Calculated properties

Compound  Symmetry  Case  Theory  Remark  ¹⁹F principal hyperfine coupling constant (smallest in magnitude) [MHz]  Principal value of A(¹⁹F) with the second-largest magnitude [MHz]  Principal fluorine-19 hyperfine coupling of greatest magnitude [MHz]  Core spin-polarization component of the ¹⁹F isotropic HFCC [MHz]
ordered Hf0.5Zr0.5O2  #7  Si_Hf-F_O pair, polar orthorhombic phase, Hf and Zr in alternate (001) planes, charge 0, spin 1/2, on the O site with 2 Hf and 1 Zr at a mean 2.11 Å, about C1 symmetry, nucleus: F with 1 Hf at 2.07 Å and 1 Zr at 2.19 Å, part of the defect, 2.64 Å from the atom with the most spin  hybrid DFT (HSE06)  this charge is never the stable one; in a test radical the isotropic part was over 25% off the all-electron value  205  206  290  -13.9
hexagonal La2O3  -  V_O-F_O pair, charge -1, spin 1, on the O site with 6 La at a mean 2.73 Å and the O site with 4 La at a mean 2.39 Å, about Cs symmetry, nucleus: F with 6 La at 2.67 to 2.95 Å and 3 O at 2.96 to 3.06 Å, part of the defect, 4.91 Å from the atom with the most spin  hybrid DFT (HSE06)  in a test radical the isotropic part was over 25% off the all-electron value  30.1  32.2  48.7  -2.67
B1 MgO  -  N_O-F_O pair, charge +1, spin 1/2, about C2 symmetry, nucleus: F with 6 Mg at 2.17 to 2.25 Å, part of the defect, 2.98 Å from the atom with the most spin  hybrid DFT (HSE06)  in a test radical the isotropic part was over 25% off the all-electron value  -11.4  -14.3  -14.4  0.94
baddeleyite (ZrO2)  -  Sr_Zr-F_O pair, charge 0, spin 1/2, on the O site with 3 Zr at a mean 2.09 Å, about C1 symmetry, nucleus: F with 2 Zr at 2.09 to 2.23 Å and 1 Sr at 2.30 Å, part of the defect, 3.1 Å from the atom with the most spin  hybrid DFT (HSE06)  this charge is never the stable one; in a test radical the isotropic part was over 25% off the all-electron value  -2.28  2.70  -2.71  -0.07
rutile SnO2  -  Ga_Sn-F_O pair, charge +1, spin 1/2, about Cs symmetry, nucleus: F with 2 Sn at 2.14 to 2.15 Å and 1 Ga at 2.36 Å, part of the defect, 3.17 Å from the atom with the most spin  hybrid DFT (HSE06)  in a test radical the isotropic part was over 25% off the all-electron value  -1.51  -5.04  -5.63  0.79